SCAN gives Zr2N (space group No. 136) a DOS near E_F (about ±0.2 eV) of 0.443 states/eV per atom.

LDA (VWN) gives Mo2CSi (space group No. 194) a DOS near E_F (about ±0.2 eV) of 0.598 states/eV per atom.

HSE12s+SOC gives LiCu (space group No. 221) (with the lattice vectors of PdLi) a DOS near E_F (about ±0.2 eV) of 0.257 states/eV per atom and a ⟨v_F⟩ of 10.87 10⁵ m/s.

HSE06 predicts that ZrPdNiSi2 (space group I-4m2) has a DOS near E_F (about ±0.2 eV) of 0.390 states/eV per atom, a Voigt–Reuss–Hill shear modulus of 73.32 GPa, a VRH Young's modulus of 193.4 GPa, an elastic modulus C11 of 239.7 GPa, an elastic modulus C12 of 124.2 GPa and an elastic modulus C13 of 149.9 GPa.

N12 gives NiPtSi (space group No. 156) a DOS near E_F (about ±0.2 eV) of 0.414 states/eV per atom.

HSE06 gives AlPdTi (space group No. 194) (+1% isotropic strain within the (0001) plane) a DOS near E_F (about ±0.2 eV) of 0.461 states/eV per atom.

PBEsol gives AlWTi (space group No. 63) a DOS near E_F (about ±0.2 eV) of 0.702 states/eV per atom, a Voigt–Reuss–Hill shear modulus of 73.83 GPa, a VRH Young's modulus of 194.1 GPa, a free-carrier plasma energy averaged over all directions of 4.190 eV, an orientationally averaged ρλ figure of merit of 11.97 10⁻¹⁶ Ω m² and a Poisson's ratio (Voigt–Reuss–Hill average) of 0.315.

LDA gives MgLa2 (space group C2/c) a DOS near E_F (about ±0.2 eV) of 1.213 states/eV per atom.